DFT results

hexagonal molybdenum(IV) telluride, substitutional Be impurity at the Mo site by DD-RSH-CAM => shortest Be–Te separation, defect charge +1 2.50 angstrom, Be displacement from the ideal lattice site, charge state +1 1.35 angstrom, shortest Be–Te separation, defect charge 0 2.53 angstrom, Be displacement from the ideal lattice site, charge state 0 1.30 angstrom, shortest Be–Te separation, defect charge -1 2.53 angstrom, Be displacement from the ideal lattice site, charge state -1 1.35 angstrom